Computed values

[HISS + transition-state theory with r²SCAN prefactors] interstitial molecular H2 in amorphous indium gallium oxide (In:Ga = 1:2), mean over sites beside voids (remark: a learned potential made the glass; not checked against measurements): decimal logarithm of the lowest-barrier H2 hopping rate per second at 100 °C, charge 0 = -0.3, decimal logarithm of the lowest-barrier H2 hopping rate per second at 250 °C, charge 0 = 3.3, decimal logarithm of the lowest-barrier H2 hopping rate per second at 400 °C, charge 0 = 5.3